Computed values

Compound & Space group & Case & Functional & Remark & Result \\
\hline
YSc2AlN4 & I-4m2 & +1.5% biaxial strain in the (001) plane & PBEsol & doubtful: the gap is so narrow that the bands may be inverted & average electron effective mass 0.23 m₀ \\
AlNbO$_4$ & #115 & - & r2SCAN & - & formation energy -2.9 eV atom⁻¹ \\
Rb$_4$CuMnF$_8$ & #140 & - & PBE+U & - & cell length a 6.122 angstrom; unit-cell parameter c 27.54 angstrom \\
Pd$_3$CuSn$_4$ & #164 & - & PBEsol & - & formation energy -0.4 eV atom⁻¹ \\
Ge$_3$N$_4$ & #220 & +0.75% biaxial strain in the (111) plane & PBE & - & orientationally averaged effective hole mass (harmonic average) 1.494 m₀ \\
ReCl6 & R-3 & -1% uniaxial strain along [0001] & r²SCAN+rVV10 & - & average DOS within approximately ±0.2 eV of the Fermi level 0.500 states/eV per atom; spin polarisation near the Fermi level 99.90 %; maximum atom-resolved spin moment 0.928 Bohr magnetons; strain energy per atom 0.420 meV atom⁻¹; σ (uniaxial, tension positive) -0.407 GPa \\
ordered Cd$_{0.5}$Zn$_{0.5}$Se & #160 & +3% biaxial strain in the (0001) plane & RPBE & - & strain energy per atom 11.99 meV atom⁻¹; mean in-plane stress (negative in compression) 2.234 GPa \\
ordered Si$_{0.5}$Sn$_{0.5}$ & #51 & -2.4% biaxial strain in the (001) plane & PBEsol & - & maximum first-shell bond length around silicon 2.567 angstrom; strain along the (001) plane normal 2.070 % \\
ScInN2 & P4/mmm & +2% uniaxial strain along [001] & PBE+D3(BJ)-ATM & without LO-TO splitting & highest phonon wavenumber at q = 0 (without LO–TO splitting) 476 cm-1 \\
ZrSnO4 & P-3m1 & +0.75% biaxial strain in the (0001) plane & LDA & - & volume per atom 13 Å3/atom \\
WMoSe4 & - & sheet, +1.5% uniaxial strain in its plane, at right angles to a shortest lattice vector & PBE & without LO-TO splitting & highest phonon wavenumber at q = 0 (without LO–TO splitting) 329 cm-1 \\
Cu2NiSn & Pm & - & MACE-MPA-0 (machine-learned potential) & - & lowest optical phonon frequency at Γ (imaginary shown as negative) 86.60 cm-1 \\
La$_2$PbTiO$_6$ & #148 & +3.6% biaxial strain in the (0001) plane & MACE-MPA-0+D3(BJ) (machine-learned potential) & - & volume per atom 16 Å3/atom \\
CuAlCr$_4$S$_8$ & #216 & +1.5% biaxial strain in the (001) plane & CHGNet 0.3.0 (machine-learned potential) & - & lowest optical phonon frequency at Γ (imaginary shown as negative) 84.58 cm-1 \\
trigonal SnGeTi2O8 & P3 & P = 3 GPa & HSEsol & - & calculated smallest direct gap 5.442 eV \\
Ca$_2$FeH$_6$ & #225 & - & PBE & - & density ρ 2.718 g/cc; mean nearest-neighbour distance 1.803 angstrom; cell length a 7.028 angstrom; mean bond length between the Ca site and its 12 nearest neighbours 2.489 angstrom \\